First-principles data

SiO2 on biaxially strained Si0.75Ge0.25(001) (in-plane lattice constant of Si), Si dangling bond (backed by two Si and one Ge, a centre of the Pb family) with added O near the interface, within Si0.75Ge0.25, 0.9 Å from interface no. 1 / r2SCAN (remark: one site in one model; the site was built around H, so may be tight; a lower structure may be missing; the passivant also bonds to other atoms; includes a wider rearrangement of the stack; its rebonding leaves an atom further out short of a bond; not checked against measurements) / detachment energy of oxygen as a free atom, with the charge state staying at 0: 7.73 eV / detachment energy of oxygen as a free atom, with the charge state staying at -1: 7.38 eV / O binding energy E_b (free-atom reference, E_F at the Si0.75Ge0.25 VBM, positive = bound): 7.73 eV / energy gain on capture of a neutral O atom from vacuum (Fermi level at the centre of the Si0.75Ge0.25 gap, positive if exothermic): 7.73 eV / energy cost of removing the bound O as a free atom with E_F at the conduction band edge of Si0.75Ge0.25: 7.50 eV
silicon dangling bond with three silicon neighbors after oxygen addition, close to the interface of HfSiO4 with Si(001), interface 2 (lower Si(001) face in contact with HfSiO4), 0.6 Å into the Si / r2SCAN (remark: one site in one model; the site was built around H, so may be tight; a lower structure may be missing; the defect moves or rebonds away from this site; not checked against measurements) / detachment energy of oxygen as a free atom, with the charge state staying at 0: 4.93 eV